crystal & symmetry & method & arithmetic mean of the Voigt and Reuss shear moduli [GPa] & Young's modulus E in the Hill approximation [GPa] & elastic stiffness coefficient c11 [GPa] & elastic stiffness coefficient c12 [GPa] & elastic stiffness coefficient c44 [GPa] & highest Γ-point phonon frequency of the simulation cell [cm⁻¹] \\
\hline
monocalcium gallate (CaGa2O4) & Fd-3m & PET-MAD-S 1.6 (machine-learned potential) & 45.53 & 124.7 & 184.7 & 147.2 & 81.13 & 704.6 \\